ScNiIn2 [Cmcm]
functional: r2SCAN
first-neighbor distance r(Ni–In): 2.61 Å
first-neighbor distance r(Sc–Ni): 2.78 Å

rhombohedral intermetallic Ta2Nb3Mo2 [R-3m]
functional: r2SCAN
first-neighbor distance r(Nb–Mo): 2.72 Å
first-neighbor distance r(Ta–Mo): 2.74 Å

Co7Ga [Fm-3m]
functional: r2SCAN
Co–Co nearest-neighbor distance: 2.51 Å
first-neighbor distance r(Co–Ga): 2.51 Å

tetragonal intermetallic WRh3Zn2 [P4/mmm]
functional: r2SCAN
first-neighbor distance r(Rh–Zn): 2.57 Å
first-neighbor distance r(W–Rh): 2.70 Å

LiTl2TiCl6 [C2/m]
functional: r²SCAN+U+rVV10
first-neighbor distance r(Ti–Cl): 2.42 Å
first-neighbor distance r(Li–Cl): 2.49 Å
first-neighbor distance r(Tl–Cl): 3.31 Å

orthorhombic intermetallic FePd5Pt6 [Cmmm]
functional: r2SCAN
first-neighbor distance r(Pd–Pt): 2.69 Å
first-neighbor distance r(Fe–Pt): 2.72 Å
Pd–Pd nearest-neighbor distance: 2.74 Å

BaCaAuSi3 [Fmmm]
functional: r2SCAN
Si–Si nearest-neighbor distance: 2.32 Å
first-neighbor distance r(Au–Si): 2.44 Å
first-neighbor distance r(Ca–Si): 3.29 Å
first-neighbor distance r(Ba–Si): 3.41 Å

monoclinic barium iridium selenide Ba4IrSe [C2/m]
functional: r²SCAN+rVV10
first-neighbor distance r(Ba–Ir): 2.98 Å
first-neighbor distance r(Ba–Se): 3.23 Å

monoclinic C6H8Br2Cl4N4Pd [C2/c]
functional: r²SCAN+rVV10
first-neighbor distance r(N–H): 1.03 Å
first-neighbor distance r(C–H): 1.07 Å
C–C nearest-neighbor distance: 1.36 Å
first-neighbor distance r(C–Br): 1.85 Å
first-neighbor distance r(H–Cl): 2.16 Å
first-neighbor distance r(Pd–Cl): 2.31 Å

tetragonal intermetallic TiPd2Bi [P4/mmm]
functional: r2SCAN
Pd–Pd nearest-neighbor distance: 2.66 Å
first-neighbor distance r(Ti–Pd): 2.74 Å
first-neighbor distance r(Pd–Bi): 3.04 Å

tolovkite (IrSSb) [P213]
functional: r2SCAN
first-neighbor distance r(Ir–S): 2.47 Å
first-neighbor distance r(Sb–S): 2.51 Å

orthorhombic rubidium lanthanum mercury sulfide RbLaHgS3 [Cmcm]
functional: r²SCAN+rVV10
first-neighbor distance r(Hg–S): 2.48 Å
first-neighbor distance r(La–S): 2.91 Å
first-neighbor distance r(Rb–S): 3.33 Å

tetragonal intermetallic Ba2AuGa3Al4 [P-4m2]
functional: r2SCAN
first-neighbor distance r(Au–Al): 2.64 Å
first-neighbor distance r(Ga–Al): 2.64 Å
first-neighbor distance r(Ba–Ga): 3.46 Å

tetragonal intermetallic Sr5Zn [P4/mmm]
functional: r2SCAN
first-neighbor distance r(Sr–Zn): 3.42 Å
Sr–Sr nearest-neighbor distance: 3.70 Å

monoclinic lithium manganese neptunium chloride Li2MnNpCl8 [P2/m]
functional: r²SCAN+U+rVV10
first-neighbor distance r(Li–Cl): 2.42 Å
first-neighbor distance r(Mn–Cl): 2.45 Å
first-neighbor distance r(Np–Cl): 2.58 Å

LiAgCu2O2 [Ibam]
functional: r2SCAN
first-neighbor distance r(Cu–O): 1.85 Å
first-neighbor distance r(Li–O): 2.00 Å
first-neighbor distance r(Ag–O): 2.22 Å

tetragonal intermetallic Li4Hg [I4/m]
functional: r2SCAN
Li–Li nearest-neighbor distance: 2.81 Å
first-neighbor distance r(Li–Hg): 2.86 Å

monoclinic potassium titanium sulfide K5Ti2S6 [C2/c]
functional: r²SCAN+rVV10
first-neighbor distance r(Ti–S): 2.24 Å
first-neighbor distance r(K–S): 3.07 Å

tetragonal calcium palladium zinc germanide Ca2Pd4ZnGe3 [P-4m2]
functional: r2SCAN
first-neighbor distance r(Pd–Ge): 2.44 Å
first-neighbor distance r(Pd–Zn): 2.52 Å
first-neighbor distance r(Ca–Pd): 3.26 Å

tetragonal intermetallic Zr4MnCu [P4/mcc]
functional: r2SCAN
Cu–Cu nearest-neighbor distance: 2.58 Å
Mn–Mn nearest-neighbor distance: 2.58 Å
first-neighbor distance r(Zr–Cu): 2.83 Å

rhombohedral intermetallic Ta2Nb5Co6 [R-3m]
functional: r2SCAN
Co–Co nearest-neighbor distance: 2.42 Å
first-neighbor distance r(Nb–Co): 2.53 Å
Nb–Nb nearest-neighbor distance: 2.57 Å
first-neighbor distance r(Ta–Co): 2.69 Å

orthorhombic lithium cerium zirconium nitride LiCeZr2N4 [Cmcm]
functional: r2SCAN
first-neighbor distance r(Li–N): 1.90 Å
first-neighbor distance r(Zr–N): 2.15 Å
first-neighbor distance r(Ce–N): 2.42 Å

Rb2OsBr6 [I4/mmm]
functional: r²SCAN+rVV10
first-neighbor distance r(Os–Br): 2.46 Å
first-neighbor distance r(Rb–Br): 3.62 Å

La12Y3Sc [P4/mmm]
functional: r2SCAN
La–La nearest-neighbor distance: 3.68 Å
first-neighbor distance r(La–Sc): 3.68 Å
first-neighbor distance r(La–Y): 3.74 Å

cubic holmium osmium germanide Ho3Os4Ge13 [Pm-3n]
functional: r2SCAN
first-neighbor distance r(Os–Ge): 2.48 Å
Ge–Ge nearest-neighbor distance: 2.59 Å
first-neighbor distance r(Ho–Ge): 3.18 Å

C15H17N3O2 [P21]
functional: r²SCAN+rVV10
first-neighbor distance r(C–H): 1.08 Å
first-neighbor distance r(C–O): 1.22 Å
C–C nearest-neighbor distance: 1.33 Å
first-neighbor distance r(C–N): 1.36 Å

cubic manganese nickel carbide Mn22NiC6 [Fm-3m]
functional: r2SCAN
first-neighbor distance r(Mn–C): 2.07 Å
Mn–Mn nearest-neighbor distance: 2.46 Å
first-neighbor distance r(Mn–Ni): 2.54 Å

orthorhombic intermetallic LaCoAl3 [Pnma]
functional: r2SCAN
first-neighbor distance r(Co–Al): 2.36 Å
first-neighbor distance r(La–Co): 3.11 Å

Cs11LiMn4O16 [I-42m]
functional: r²SCAN+U
first-neighbor distance r(Mn–O): 1.69 Å
first-neighbor distance r(Li–O): 2.05 Å
first-neighbor distance r(Cs–O): 2.87 Å

triclinic C21H13BF2N2S [P-1]
functional: r²SCAN+rVV10
first-neighbor distance r(C–H): 1.08 Å
first-neighbor distance r(C–N): 1.34 Å
first-neighbor distance r(B–F): 1.39 Å
C–C nearest-neighbor distance: 1.39 Å
first-neighbor distance r(C–S): 1.72 Å

tetragonal CCoSiU [P4/nmm]
functional: r2SCAN
first-neighbor distance r(Si–C): 1.87 Å
first-neighbor distance r(Co–Si): 2.21 Å
first-neighbor distance r(U–C): 2.29 Å

rhombohedral palladium vanadium sulfide PdVS2 [R-3m]
functional: r2SCAN
first-neighbor distance r(Pd–S): 2.28 Å
first-neighbor distance r(V–S): 2.34 Å